When Ruddlesden-Popper ZrBa2O4 (at 3 GPa) is calculated with r²SCAN+D3(BJ) (remark: without LO-TO splitting), the maximum zone-center phonon frequency (no LO-TO splitting) is 552 cm-1.